Calculated properties

Calculations on a neutral N monovacancy (next to 1 Al and 3 Ga) in tetragonal AlInGa6N8 (P-42m) (simulation box of 32 atoms) with DFT (PBEsol) yield a mean outward NN displacement Δr around the defect of -0.026 angstrom and a greatest distance moved by any host atom of 0.044 angstrom.
Calculations on monoclinic ordered Zr0.5Ti0.5N (C2/m) with DFT (PBE) yield a lattice parameter a of 13.70 angstrom, a b-axis length of 3.132 angstrom, a lattice parameter c of 6.267 angstrom, a mass density of 6.362 g/cc, an avg. NN distance r_NN of 2.171 angstrom and an angle between the a and c axes of the conventional cell of 103.3 °.
Calculations on a sheet of Ge2SeTe (P21/m) (1 layer) with rev-vdW-DF2 yield a formation energy of -0.1 eV per atom.
With rev-vdW-DF2, we obtain for a nanosheet of trigonal AgScP2S6 (P-31c) (2L) a conduction band minimum below the vacuum level of 4.5 eV.